Compound; Space group; Case; Theory; Remark; Result
orthorhombic Ni2Si; Pnma; palladium incorporated on the silicon sublattice (Pd_{Si}), chemical potentials bounded by the elemental phases or spontaneous vacancy formation, competing compounds not considered; optB86b-vdW on r²SCAN geometries; not checked against measurements; "heat of solution of bulk palladium at the Ni-rich limit 0.13 eV; heat of solution of bulk palladium at the Si-rich limit 1.74 eV"
one additional Ni atom in an H-free amorphous SiOC network with 9% C; -; charge state +1, EF at midgap, averaged over the lowest-energy site of each cell; HSE06 on r²SCAN geometries; "not checked against measurements; the glass is a bond-switching model"; solution energy with a gas-phase Ni atom as reference -1.94 eV
hexagonal VSi2; P6222; carbon trapped by the vanadium vacancy, C with 4 Si and 1 V neighbors, including vacancy formation, C and V chemical potentials from diamond and pure V; DFT (r2SCAN); not checked against measurements; dissolution energy neglecting zero-point vibrations 5.12 eV
hexagonal Ti3SiC2; P63/mmc; interstitial rhenium (Re_{i}); DFT (r2SCAN); not checked against measurements; solution energy of Re relative to bulk Re 1.56 eV
cubic ScAl; Pm-3m; sodium incorporated on the aluminum sublattice (Na_{Al}), chemical potentials bounded by the elemental phases or spontaneous vacancy formation, competing compounds not considered; DFT (r2SCAN); not checked against measurements; "heat of solution of bulk sodium at the Sc-rich limit 0.84 eV; heat of solution of bulk sodium at the Al-rich limit 1.82 eV"
cubic W; Pm-3n; iron substitutional (Fe_{W}), lowest-energy inequivalent site; optB86b-vdW on r²SCAN geometries; not checked against measurements; solution energy of Fe relative to bulk Fe 0.38 eV
HfAl2O5 in non-crystalline form; -; one N2 molecule, most favorable site in one cell, center to nearest glass atom 0.98 Å before insertion, shortest contact after insertion 2.36 Å for N–Hf; PBE0-D3(BJ) on r²SCAN+rVV10 geometries; "not checked against measurements; a learned potential made the glass; bonds of the glass change; for the intact gas, which may also react with the glass"; solution energy E_sol (gas-phase reference, negative = bound) 0.97 eV
RuSi; Pm-3m; Zn on Si's site; optB86b-vdW on r²SCAN geometries; "not checked against measurements; may not be converged with the cell's size"; Zn impurity formation energy, referenced to bulk Zn and bulk Si 0.24 eV
hexagonal NbB2; P6/mmm; beryllium incorporated on the boron sublattice (Be_{B}); optB86b-vdW on r²SCAN geometries; not checked against measurements; Be impurity formation energy, referenced to bulk Be and bulk B 0.02 eV
cubic HfN; Fm-3m; iron incorporated on the hafnium sublattice (Fe_{Hf}); DFT (r2SCAN); not checked against measurements; Fe impurity formation energy, referenced to bulk Fe and bulk Hf 2.85 eV
cubic NiAl; Pm-3m; scandium incorporated on the aluminum sublattice (Sc_{Al}), chemical potentials bounded by the elemental phases or spontaneous vacancy formation, competing compounds not considered; DFT (r2SCAN); not checked against measurements; "heat of solution of bulk scandium at the Ni-rich limit -0.71 eV; heat of solution of bulk scandium at the Al-rich limit 0.35 eV"
single interstitial K atom in a-ZnSnO3; -; charge state +1, EF at midgap, averaged over the lowest-energy site of each cell; DD-PBE0 on r²SCAN geometries; "not checked against measurements; a learned potential made the glass"; solution energy with a gas-phase K atom as reference -2.94 eV
cubic TiC; Fm-3m; germanium incorporated on the carbon sublattice (Ge_{C}); DFT (r2SCAN); not checked against measurements; solution energy of Ge relative to bulk Ge and diamond 3.76 eV
cubic Mo3Si; Pm-3n; silver incorporated on the silicon sublattice (Ag_{Si}), chemical potentials bounded by the elemental phases or spontaneous vacancy formation, competing compounds not considered; optB86b-vdW on r²SCAN geometries; not checked against measurements; "heat of solution of bulk silver at the Mo-rich limit 1.33 eV; heat of solution of bulk silver at the Si-rich limit 2.55 eV"
TiSi; Pnma; Mo on Ti's site; DFT (r2SCAN); not checked against measurements; Mo impurity formation energy, referenced to bulk Mo and bulk Ti 1.06 eV
hexagonal TaSi2; P6222; osmium incorporated on the tantalum sublattice (Os_{Ta}); optB86b-vdW on r²SCAN geometries; not checked against measurements; Os impurity formation energy, referenced to bulk Os and bulk Ta 1.27 eV
Mo2C; Pbcn; Cl trapped at a vacancy of C, Cl next to 6 Mo, including the vacancy's formation, Cl taken from HCl with release of H2, removed C referred to the pure element; RPBE on rescaled r²SCAN geometries; not checked against measurements; "dissolution energy neglecting zero-point vibrations 5.72 eV; heat of solution with the ZPE correction calculated in r2SCAN 5.74 eV"
TaN; P-6m2; interstitial Zn; DFT (r2SCAN); not checked against measurements; solution energy of Zn relative to bulk Zn 9.72 eV
interstitial Ti in a-SiCN:H with 21 at.% H; -; charge state +1, EF at midgap, averaged over the lowest-energy site of each cell; DD-PBE0 on r²SCAN geometries; "not checked against measurements; the glass is a bond-switching model; the guest binds to a flaw of the glass in some cells"; solution energy with a gas-phase Ti atom as reference -5.99 eV
trigonal V2N; P-31m; interstitial cadmium (Cd_{i}); PBEsol on r²SCAN geometries; not checked against measurements; solution energy of Cd relative to bulk Cd 7.57 eV
tetragonal NbAl3; I4/mmm; magnesium incorporated on the niobium sublattice (Mg_{Nb}), chemical potentials bounded by the elemental phases or spontaneous vacancy formation, competing compounds not considered; optB86b-vdW on r²SCAN geometries; not checked against measurements; "heat of solution of bulk magnesium at the Nb-rich limit 2.56 eV; heat of solution of bulk magnesium at the Al-rich limit 0.88 eV"
cubic ZrC; Fm-3m; V_C–O complex, O coordination: 6 Zr, incl. E_f(V_C) vs. elemental C, O source: O2 gas; DFT (r2SCAN); not checked against measurements; "dissolution energy neglecting zero-point vibrations -4.71 eV; solution energy E_sol including zero-point energy -4.70 eV"
TiB2; P6/mmm; Cd on B's site, rich limits set by the pure elements or spontaneous vacancies, ignoring other compounds; DFT (r2SCAN); "not checked against measurements; may not be converged with the cell's size"; "heat of solution of bulk cadmium at the Ti-rich limit 6.70 eV; heat of solution of bulk cadmium at the B-rich limit 8.38 eV"
an extra Sb atom in amorphous Ni60Nb40; -; relaxed from the largest voids, mean over sites; RPBE on r²SCAN geometries; "not checked against measurements; a learned potential made the glass"; "solution energy relative to bulk Sb 0.48 eV; E_sol(TS) of the lowest-barrier hop, ref. bulk Sb 2.04 eV"